Calculated properties

r2SCAN-D4/SMD//B3LYP-D4 run on Si nitride Si-N scission by H3PO4 (Si(NH2)(OH)2-N(SiH3)2 cluster, aqueous phase), 3 extra explicit H2O, [etchant] = 1 M, associative pathway (remark: this method missed its lab check; probably overstates the barrier, as another protonated group would leave first; ωB97M-V's Si-N barriers are far below those from measured etch rates) finished: maximum Gibbs energy rise from the reactants or any minimum to a later transition state at 25 °C = 36.0 kJ/mol, log10 of the pseudo-first-order Eyring rate constant per bond in s⁻¹ at 25 °C and 1 mol/L etchant = 6.5
PBE0-D3(BJ)/SMD//B3LYP-D4 run on aqueous cleavage of the Si-N bond of Si(OH)3-NH2 (a cluster model of silicon nitride) by NH2OH (by its O), 3 extra explicit H2O, [etchant] = 1 M, associative pathway (remark: this method missed its lab check; ωB97M-V's Si-N barriers are far below those from measured etch rates) finished: maximum Gibbs energy rise from the reactants or any minimum to a later transition state at 25 °C = 46.1 kJ/mol, log10 of the pseudo-first-order Eyring rate constant per bond in s⁻¹ at 25 °C and 1 mol/L etchant = 4.7
ωB97M-V/C-PCM//B3LYP-D4 run on bond-cleaving attack of HF, accompanied by AcOH, on the Si–N bond of the Si3N4 cluster model Si(NHSiH3)3-NH2 in water, 1 M pre-complexed etchant, +3 explicit H2O, associative route (remark: this method missed its lab check; ωB97M-V's Si-N barriers are far below those from measured etch rates) finished: maximum Gibbs energy rise from the reactants or any minimum to a later transition state at 25 °C = 24.3 kJ/mol, log10 of the pseudo-first-order Eyring rate constant per bond in s⁻¹ at 25 °C and 1 mol/L preassociated etchant = 8.5
ωB97M-V/C-PCM//B3LYP-D4 run on Si-Si scission by HF2⁻(aq) (Si model cluster: SiH2(SiH3)-SiH3), 3 extra explicit H2O, [etchant] = 1 M, associative pathway (remark: this method missed its lab check; rough, as its top isn't a saddle) finished: maximum Gibbs energy rise from the reactants or any minimum to a later transition state at 25 °C = 105.6 kJ/mol, log10 of the pseudo-first-order Eyring rate constant per bond in s⁻¹ at 25 °C and 1 mol/L etchant = -5.7
LC-ωPBE-D3(BJ)/SMD//B3LYP-D4 run on aqueous acid attack by H3O⁺ on cluster-modeled AlSb (Al(OH)2(H2O)-SbH2) with hydrolytic Al-Sb bond rupture, with 3 extra water molecules treated explicitly, 1 mol L⁻¹ etchant, via hydrolysis (remark: this method missed its lab check; the metal has fewer neighbors than in many solids, so may react far more easily than its film; the metal may hold too few waters; ωB97M-V's barriers on metals are below measured ones) finished: maximum Gibbs energy rise from the reactants or any minimum to a later transition state at 25 °C = 45.1 kJ/mol, log10 of the pseudo-first-order Eyring rate constant per bond in s⁻¹ at 25 °C and 1 mol/L etchant = 4.9
ωB97M-V/C-PCM//B3LYP-D4 run on cleavage of the Si–Cl bond by water, assisted by HF, in the Si(SiH3)3–Cl cluster model of halogen-etched silicon in aqueous solution, 3 extra explicit H2O, [etchant] = 1 M, associative pathway (remark: this method missed its lab check; the vibrations don't confirm a saddle) finished: maximum Gibbs energy rise from the reactants or any minimum to a later transition state at 25 °C = 40.1 kJ/mol, log10 of the pseudo-first-order Eyring rate constant per bond in s⁻¹ at 25 °C and 1 mol/L etchant = 5.8
LC-ωPBE-D3(BJ)/SMD//B3LYP-D4 run on aqueous reaction of water with the GeO2 model cluster Ge(OH)3-OGe(OH)3 that breaks the Ge–O bond, 3 additional explicit water molecules, pure water, associative mechanism (remark: this method missed its lab check) finished: maximum Gibbs energy rise from the reactants or any minimum to a later transition state at 25 °C = 52.1 kJ/mol, log10 of the per-bond transition state theory rate in s⁻¹ at 25 °C in pure H2O = 3.7
r2SCAN-D4/SMD//B3LYP-D4 run on Si–O bond-breaking reaction between the F⁻ ion and Si(OH)2F-OH under aqueous conditions, 3 extra explicit H2O, [etchant] = 1 M, associative alternative to the lowest pathway found (remark: this method missed its lab check) finished: maximum Gibbs energy rise from the reactants or any minimum to a later transition state at 25 °C = 68.0 kJ/mol
ωB97M-V/SMD//B3LYP-D4 run on reaction with liquid water that breaks the Ti–N bond in a Ti(OH)3-NHTi(OH)3 cluster representing the oxidized surface of titanium nitride, microsolvated by 3 additional waters, hydrolysis in pure water (remark: this method missed its lab check; the metal has fewer neighbors than in many solids, so may react far more easily than its film; the metal may hold too few waters; ωB97M-V's barriers on metals are below measured ones; forms with a further bridge, which can be much lower, were left out) finished: maximum Gibbs energy rise from the reactants or any minimum to a later transition state at 25 °C = 18.6 kJ/mol, log10 of the per-bond transition state theory rate in s⁻¹ at 25 °C in pure H2O = 9.5
ωB97M-V/C-PCM//B3LYP-D4 run on aqueous oxidation of the Ge-H bond of GeH(GeH3)2-H (a cluster model of germanium) by H2O2 with H3O⁺, 3 additional explicit water molecules, 1 M preassociated etchant, single-step oxidation (remark: this method missed its lab check; ωB97M-V's barriers for Ge and SiGe are far above those from measured etch rates) finished: maximum Gibbs energy rise from the reactants or any minimum to a later transition state at 25 °C = 133.6 kJ/mol, log10 of the pseudo-first-order Eyring rate constant per bond in s⁻¹ at 25 °C and 1 mol/L preassociated etchant = -10.6
LC-ωPBE-D3(BJ)/SMD//B3LYP-D4 run on the aqueous cleavage of the Zr-O bond of Zr(OH)2F-OZr(OH)3 (a cluster model of ZrO2) by HF, 3 further explicit waters, etchant at 1 mol/L, a second alternative to the lowest path found, a path on which the metal first binds the new group (remark: this method missed its lab check; the metal has fewer neighbors than in many solids, so may react far more easily than its film; the metal may hold too few waters; ωB97M-V's barriers on metals are below measured ones; forms with a further bridge, which can be much lower, were left out) finished: maximum Gibbs energy rise from the reactants or any minimum to a later transition state at 25 °C = 49.6 kJ/mol
r2SCAN-D4/SMD//B3LYP-D4 run on cleavage by aqueous HF of the Ta–N bond in a TaO(OH)2-NHTaO(OH)2 cluster modeling the oxidized surface of tantalum nitride, with 3 extra explicit water molecules and 1 M etchant, route where the new group first attaches to the metal (remark: this method missed its lab check; B3LYP-D4 and ωB97M-V disagree, so the saddle may be misplaced; a lower path may exist; the metal has fewer neighbors than in many solids, so may react far more easily than its film; the metal may hold too few waters; ωB97M-V's barriers on metals are below measured ones; forms with a further bridge, which can be much lower, were left out) finished: maximum Gibbs energy rise from the reactants or any minimum to a later transition state at 25 °C = 142.7 kJ/mol, log10 of the pseudo-first-order Eyring rate constant per bond in s⁻¹ at 25 °C and 1 mol/L etchant = -12.2
PBE0-D3(BJ)/SMD//B3LYP-D4 run on aqueous Si(OSiH3)3-OH + H2F3⁻ reaction (Si–O cleavage, SiO2 cluster model), 3 extra explicit H2O, [etchant] = 1 M, associative alternative to the lowest pathway found (remark: this method missed its lab check) finished: maximum Gibbs energy rise from the reactants or any minimum to a later transition state at 25 °C = 59.1 kJ/mol
r2SCAN-D4/SMD//B3LYP-D4 run on aqueous oxidation of the Si-Si bond of Si(SiH3)(PH2)(OH)-SiH3 (a cluster model of silicon with phosphorus) by peracetic acid, extra explicit H2O: 3, etchant: 1 mol/L, reaction type: multistep oxidation (remark: this method missed its lab check) finished: maximum Gibbs energy rise from the reactants or any minimum to a later transition state at 25 °C = 67.2 kJ/mol, log10 of the pseudo-first-order Eyring rate constant per bond in s⁻¹ at 25 °C and 1 mol/L etchant = 1.0
r2SCAN-D4/SMD//B3LYP-D4 run on Si-Si bond oxidation in an aqueous medium with HO2⁻ as the oxidant (silicon represented by a SiH2F-SiH3 cluster), extra explicit H2O: 3, etchant: 1 mol/L, path: alternative to lowest found, mechanism: multistep oxidation (remark: this method missed its lab check; rough, as a constrained structure stands in for a saddle) finished: maximum Gibbs energy rise from the reactants or any minimum to a later transition state at 25 °C = 17.6 kJ/mol
ωB97M-V/SMD//B3LYP-D4 run on aqueous-phase Si–H bond breaking induced by HF2⁻ in the Si(SiH3)(SnH3)(OH)–H cluster representing SiGeSn, 3 more waters included explicitly, 1 mol dm⁻³ etchant, proceeds directly with no adduct (remark: this method missed its lab check; a lower path may exist) finished: maximum Gibbs energy rise from the reactants or any minimum to a later transition state at 25 °C = 120.5 kJ/mol, log10 of the pseudo-first-order Eyring rate constant per bond in s⁻¹ at 25 °C and 1 mol/L etchant = -8.3, common logarithm of the per-bond second-order rate constant k2 in L mol⁻¹ s⁻¹ (Eyring theory, 25 °C, infinite dilution) = -8.3
r2SCAN-D4/SMD//B3LYP-D4 run on wet-etch step in which aqueous H3O⁺ hydrolyzes the Si-C bond of a Si(OH)3-CH2SiH3 cluster representing SiC or SiCO, no further explicit waters, etchant at 1 mol/L, direct path with no adduct (remark: this method missed its lab check; with so few waters the separated reactants lie too high, so the etchant seems too reactive) finished: maximum Gibbs energy rise from the reactants or any minimum to a later transition state at 25 °C = 113.5 kJ/mol, log10 of the pseudo-first-order Eyring rate constant per bond in s⁻¹ at 25 °C and 1 mol/L etchant = -7.1
PBE0-D3(BJ)/SMD//B3LYP-D4 run on aqueous-phase scission of the hafnium–oxygen bond in Hf(OH)3-OHf(OH)3 (a molecular model for HfO2) by HCl, extra explicit H2O: 3, etchant: 1 mol/L, preassociated, pathway: metal binds incoming ligand first (remark: this method missed its lab check; the metal has fewer neighbors than in many solids, so may react far more easily than its film; the metal may hold too few waters; ωB97M-V's barriers on metals are below measured ones; forms with a further bridge, which can be much lower, were left out) finished: maximum Gibbs energy rise from the reactants or any minimum to a later transition state at 25 °C = 50.0 kJ/mol, log10 of the pseudo-first-order Eyring rate constant per bond in s⁻¹ at 25 °C and 1 mol/L preassociated etchant = 4.0
DLPNO-CCSD(T)/CBS//B3LYP-D4 plus ωB97M-V/SMD solvation run on Si-O scission by HF (aqueous, HSQ cluster model SiH2(OH)-OSiH3), 3 extra explicit H2O, [etchant] = 1 M, associative pathway (remark: this method missed its lab check) finished: maximum Gibbs energy rise from the reactants or any minimum to a later transition state at 25 °C = 60.1 kJ/mol, log10 of the pseudo-first-order Eyring rate constant per bond in s⁻¹ at 25 °C and 1 mol/L etchant = 2.3
ωB97M-V/C-PCM//B3LYP-D4 run on Si cluster model SiH2(OH)-SiH(SiH3)2 undergoing Si-Si oxidation by aqueous peroxyacetic acid, extra explicit H2O: 3, etchant: 1 mol/L, reaction type: multistep oxidation (remark: this method missed its lab check) finished: maximum Gibbs energy rise from the reactants or any minimum to a later transition state at 25 °C = 89.3 kJ/mol, log10 of the pseudo-first-order Eyring rate constant per bond in s⁻¹ at 25 °C and 1 mol/L etchant = -2.9
ωB97M-V/C-PCM//B3LYP-D4 run on Si-O bond breaking in silicon oxynitride (modeled by the cluster SiF3-OSi(NH2)3) by H2O with assistance from H3PO4 in aqueous solution, 3 extra explicit H2O, [etchant] = 1 M, associative pathway (remark: this method missed its lab check) finished: maximum Gibbs energy rise from the reactants or any minimum to a later transition state at 25 °C = 35.5 kJ/mol, log10 of the pseudo-first-order Eyring rate constant per bond in s⁻¹ at 25 °C and 1 mol/L etchant = 6.6
ωB97M-V/SMD//B3LYP-D4 run on Si–N bond cleavage by H3PO4 together with H3O⁺ in the silicon nitride cluster model SiF3-NHSiH3 in aqueous solution, 1 M pre-complexed etchant, +3 explicit H2O, associative route (remark: this method missed its lab check; ωB97M-V's Si-N barriers are far below those from measured etch rates) finished: maximum Gibbs energy rise from the reactants or any minimum to a later transition state at 25 °C = 53.8 kJ/mol, log10 of the pseudo-first-order Eyring rate constant per bond in s⁻¹ at 25 °C and 1 mol/L preassociated etchant = 3.4
ωB97M-V/SMD//B3LYP-D4 run on aqueous-phase reaction of SiH3–OSiH3 (HSQ cluster model) with HF plus H3O⁺ that breaks the Si–O bond, 1 M pre-complexed etchant, +3 explicit H2O, associative route (remark: this method missed its lab check) finished: maximum Gibbs energy rise from the reactants or any minimum to a later transition state at 25 °C = 55.2 kJ/mol, log10 of the pseudo-first-order Eyring rate constant per bond in s⁻¹ at 25 °C and 1 mol/L preassociated etchant = 3.1
r2SCAN-D4/SMD//B3LYP-D4 run on the aqueous cleavage of the Si-O bond of Si(OH)3-OGa(OH)2(H2O) (a cluster model of a silicate of Ga) by HF2⁻, 3 further explicit waters, etchant at 1 mol/L, associative path (remark: this method missed its lab check; the metal has fewer neighbors than in many solids, so may react far more easily than its film; the metal may hold too few waters; forms with a further bridge, which can be much lower, were left out) finished: maximum Gibbs energy rise from the reactants or any minimum to a later transition state at 25 °C = 44.4 kJ/mol, log10 of the pseudo-first-order Eyring rate constant per bond in s⁻¹ at 25 °C and 1 mol/L etchant = 5.0
r2SCAN-D4/SMD//B3LYP-D4 run on Si–H bond cleavage in SiH3-H by HF in aqueous solution, 3 extra explicit H2O, [etchant] = 1 M, associative pathway (remark: this method missed its lab check) finished: maximum Gibbs energy rise from the reactants or any minimum to a later transition state at 25 °C = 76.7 kJ/mol, log10 of the pseudo-first-order Eyring rate constant per bond in s⁻¹ at 25 °C and 1 mol/L etchant = -0.7
ωB97M-V/SMD//B3LYP-D4 run on the aqueous cleavage of the Si-O bond of Si(CH3)(OH)2-OSiH3 (a cluster model of a low-k organosilicate) by HF, 3 further explicit waters, etchant at 1 mol/L, associative path (remark: this method missed its lab check) finished: maximum Gibbs energy rise from the reactants or any minimum to a later transition state at 25 °C = 71.5 kJ/mol, log10 of the pseudo-first-order Eyring rate constant per bond in s⁻¹ at 25 °C and 1 mol/L etchant = 0.3, common logarithm of the per-bond second-order rate constant k2 in L mol⁻¹ s⁻¹ (Eyring theory, 25 °C, infinite dilution) = 0.3
LC-ωPBE-D3(BJ)/SMD//B3LYP-D4 run on aqueous cleavage of the Ga-O bond of Ga(OH)2(H2O)-OSn(OH)3 (a cluster model of an oxide of In, Ga, Zn or Sn, such as IGZO or ITO) by acid hydrolysis with H3O⁺, with 3 extra water molecules treated explicitly, 1 mol L⁻¹ etchant, via hydrolysis (remark: this method missed its lab check; the metal has fewer neighbors than in many solids, so may react far more easily than its film; the metal may hold too few waters; ωB97M-V's barriers on metals are below measured ones; forms with a further bridge, which can be much lower, were left out) finished: maximum Gibbs energy rise from the reactants or any minimum to a later transition state at 25 °C = 48.0 kJ/mol, log10 of the pseudo-first-order Eyring rate constant per bond in s⁻¹ at 25 °C and 1 mol/L etchant = 4.4
LC-ωPBE-D3(BJ)/SMD//B3LYP-D4 run on tin-oxo resist model compound Sn(OH)3-OSn(OH)2CH3 undergoing Sn–O cleavage by H3PO4 in aqueous medium, alternative path (not the lowest found) with the incoming ligand adding to the metal first, 3 extra explicit waters, 1 M etchant (remark: this method missed its lab check; rough, as a constrained structure stands in for a saddle; the metal has fewer neighbors than in many solids, so may react far more easily than its film; the metal may hold too few waters; ωB97M-V's barriers on metals are below measured ones; forms with a further bridge, which can be much lower, were left out) finished: maximum Gibbs energy rise from the reactants or any minimum to a later transition state at 25 °C = 50.7 kJ/mol
ωB97M-V/C-PCM//B3LYP-D4 run on Si-Si scission by HF2⁻(aq) (Si model cluster: SiH2(OH)-SiH(SiH3)2), 3 extra explicit H2O, [etchant] = 1 M, associative pathway (remark: this method missed its lab check) finished: maximum Gibbs energy rise from the reactants or any minimum to a later transition state at 25 °C = 54.2 kJ/mol, log10 of the pseudo-first-order Eyring rate constant per bond in s⁻¹ at 25 °C and 1 mol/L etchant = 3.3
LC-ωPBE-D3(BJ)/SMD//B3LYP-D4 run on wet-etch step in which aqueous F⁻ breaks the Si-O bond of the SiO2 cluster model Si(OSiH3)(OH)2-OSiH3, 3 extra explicit H2O, [etchant] = 1 M, associative pathway (remark: this method missed its lab check) finished: maximum Gibbs energy rise from the reactants or any minimum to a later transition state at 25 °C = 78.0 kJ/mol, log10 of the pseudo-first-order Eyring rate constant per bond in s⁻¹ at 25 °C and 1 mol/L etchant = -0.9
r2SCAN-D4/SMD//B3LYP-D4 run on aqueous-phase scission of the germanium–oxygen bond in Ge(OH)2F-OGe(OH)3 (a molecular model for GeO2) by H3PO4, 3 extra explicit H2O, [etchant] = 1 M, associative pathway (remark: this method missed its lab check) finished: maximum Gibbs energy rise from the reactants or any minimum to a later transition state at 25 °C = 45.0 kJ/mol, log10 of the pseudo-first-order Eyring rate constant per bond in s⁻¹ at 25 °C and 1 mol/L etchant = 4.9
PBE0-D3(BJ)/SMD//B3LYP-D4 run on aqueous cleavage of the Si-O bond of Si((CH2)3NH2)(OH)2-OSiH3 (a cluster model of a low-k film or a silane's monolayer) by water, 3 additional explicit water molecules, pure water, associative mechanism (remark: this method missed its lab check) finished: maximum Gibbs energy rise from the reactants or any minimum to a later transition state at 25 °C = 68.9 kJ/mol, log10 of the per-bond transition state theory rate in s⁻¹ at 25 °C in pure H2O = 0.7